First-principles data

Task: estimate the ωB97M-V/SMD//B3LYP-D4 with no outer waters result for the water-solvated [MoO2(C6H5O3)(OH)(H2O)] complex (distorted octahedral, singlet, ligand bound by 1 carbonyl O and 1 phenolic O; ligand, in any protonation state: maltolate).
Answer: intrinsic atomic orbital charge on Mo 1.87 e, intrinsic atomic orbital charge on the maltolate ligand -0.33 e, mean intrinsic atomic orbital charge per oxo ligand -0.62 e, intrinsic atomic orbital charge on the hydroxide ligand -0.39 e, intrinsic atomic orbital charge on the water ligand 0.10 e and intrinsic atomic orbital charge on the most positive H 0.426 e

Q: What does ωB97M-V/SMD//B3LYP-D4 with no outer waters give for aqueous [MoCl(H2O)5]²⁺ (octahedral, quartet)?
A: The intrinsic atomic orbital charge on Mo is 1.47 e, the intrinsic atomic orbital charge on the Cl ligand is -0.55 e, the mean intrinsic atomic orbital charge per water ligand is 0.22 e, the intrinsic atomic orbital charge on the most positive H is 0.451 e and the spin population on Mo is 2.85.